r2SCAN meta-GGA run on IrGe (space group No. 62) finished: C11 = 392 GPa, C12 = 161 GPa, C13 = 132 GPa, C22 = 189 GPa, C23 = 155 GPa, C33 = 264 GPa
r2SCAN meta-GGA run on ZnMgSi (space group No. 62) finished: C11 = 142 GPa, C12 = 27.0 GPa, C13 = 47.4 GPa, C22 = 154 GPa, C23 = 59.9 GPa, C33 = 134 GPa
r²SCAN+rVV10 run on Y2OI3 (space group No. 12) finished: C44 = 10.7 GPa, C55 = 7.3 GPa, C66 = 9.2 GPa, C15 = 0.7 GPa, C25 = -0.9 GPa, C35 = -1.5 GPa
r²SCAN+rVV10 run on C8H8Cu2N8 (space group P21/c) finished: C44 = 13.4 GPa, C55 = 26.7 GPa, C66 = 9.6 GPa, C15 = 20.9 GPa, C25 = -4.6 GPa, C35 = 16.2 GPa
r2SCAN meta-GGA run on GaCaP (space group No. 62) finished: C11 = 97.5 GPa, C12 = 22.1 GPa, C13 = 43.8 GPa, C22 = 116 GPa, C23 = 40.8 GPa, C33 = 101 GPa
r2SCAN meta-GGA run on GaIrRhZr (space group No. 119) finished: C11 = 276 GPa, C12 = 185 GPa, C13 = 169 GPa, C33 = 309 GPa, C44 = 91.8 GPa, C66 = 142 GPa
r2SCAN meta-GGA run on Pa2MgCeO8 (space group No. 119) finished: C11 = 378 GPa, C12 = 100 GPa, C13 = 99.9 GPa, C33 = 408 GPa, C44 = 36.0 GPa, C66 = 31.8 GPa
r2SCAN meta-GGA run on Sc3AsSe2 (space group No. 71) finished: C44 = 40.1 GPa, C55 = 80.4 GPa, C66 = 39.4 GPa
r2SCAN meta-GGA run on Sr4ZrN4 (space group P-1) finished: C11 = 133 GPa, C12 = 47.1 GPa, C13 = 58.4 GPa, C22 = 142 GPa, C23 = 44.0 GPa, C33 = 118 GPa
r2SCAN meta-GGA run on Zn2BaSi2O7 (space group No. 63) finished: C11 = 181 GPa, C12 = 81.2 GPa, C13 = 93.8 GPa, C22 = 91.8 GPa, C23 = 83.3 GPa, C33 = 142 GPa
r2SCAN meta-GGA run on MgSc2La (space group No. 99) finished: C11 = 74.0 GPa, C12 = 14.1 GPa, C13 = 38.6 GPa, C33 = 57.1 GPa, C44 = 38.2 GPa, C66 = 27.8 GPa
r2SCAN meta-GGA run on KZn(BH4)3 (space group R3) finished: C15 = -0.2 GPa